r2SCAN+rVV10//rev-vdW-DF2 gives C2H2* dissociation to 2 CH* on Ru(10-11) (remark: not checked against measurements) a reaction energy with each species adsorbed separately of -1.32 eV.